Calculated properties

compound  symmetry  functional  result  observed
La2SnO  I-42d  hybrid DFT (HSE06)  computed E_gap 0.1 eV  -
triclinic Fe2O7P2  P-1, #2  r2SCAN+U  computed E_gap 3.5 eV  -
trigonal La2O6Te  P321, #150  DFT (r2SCAN)  self-trapping energy of the electron polaron 1.34 eV; depth of the electron polaron state below the conduction band minimum 2.83 eV; E_ST (electron localised on a metal or metalloid) 1.34 eV  -
trigonal strontium tin arsenide (Sr4Sn5As6)  P3m1, #156  r2SCAN+rVV10  magnetic moment per atom 0.0 μ_B/atom  -
Co3Zn4  I4/mmm  DFT (r2SCAN)  atomic volume 12 Å^3/atom  -
cubic holmium scandium gallium oxide (Ho3Sc2Ga3O12)  Ia-3d, #230  DFT (r2SCAN)  enthalpy of formation -3.3 eV atom⁻¹  -
monoclinic BaO6SrTe2  P21, #4  r2SCAN+rVV10  enthalpy of formation -2.2 eV atom⁻¹  -
orthorhombic GaHSSi  Pnma, #62  DFT (r2SCAN)  computed E_gap 2.3 eV  -
tetragonal holmium scandium selenide (HoScSe)  P4/nmm, #129  DFT (r2SCAN)  calculated density 6.54 g/cm³; energy relative to competing phases 8 meV per atom; density of states at the Fermi level 0.68 per eV per atom  -
Ta2PtC  P63/mmc  DFT (r2SCAN)  enthalpy of formation -0.7 eV atom⁻¹  -
tetragonal CaCuF3SSr  P4/nmm, #129  hybrid DFT (HSE06)  computed minimum direct energy gap 2.82 eV; computed band gap with SOC 2.80 eV  -
monoclinic Cu2Se2SiTe2Zn  C2, #5  an optimally tuned hybrid with spin-orbit coupling  computed E_gap 1.3 eV  -
monoclinic sodium scandium bromide (Na3ScBr6)  P21/c, #14  r2SCAN+rVV10  modulus of rigidity (G) 11 GPa; E 29 GPa  -
trigonal CSi  P3m1, #156  DFT (r2SCAN)  modulus of rigidity (G) 187 GPa; E 436 GPa  CSi (4-layer polytype, P63mc): Young's modulus 440 GPa (ceramic, mixed 4H/6H, powder with 0.22 wt% O, 3.19 g/cm3); CSi (hexagonal (α)): shear modulus 192 GPa (ceramic, 293 K, high purity, hot-pressed powder)
tetragonal lanthanum palladium arsenide (LaPd4As2)  P42/mnm, #136  DFT (r2SCAN)  atomic volume 18 Å^3/atom  -
rhombohedral iron cobalt germanide (FeCo3Ge4)  R3, #146  DFT (r2SCAN)  enthalpy of formation 0.0 eV atom⁻¹  -